formula, symmetry, case, method, remark, result
ordered CdS0.8Se0.2, Cm, +1.5% uniaxial strain along [010], PBEsol, -, V/N 25.4 Å³ per atom
HgZn2Te3, C2, -, Stillinger-Weber (force field), doubtful; without LO-TO splitting, highest Γ-point phonon frequency 235 cm⁻¹